DFT results

At the r2SCAN level, Ni4SnGe in Pmn21 shows a formation energy ΔEcp relative to the most competing phases of 91 meV atom⁻¹ and an electronic DOS g(EF) of 0.52 per eV per atom.
According to r2SCAN, BaPbAl4O2(BO3)4 in P-1 has a formation energy per atom of -2.82 eV per atom.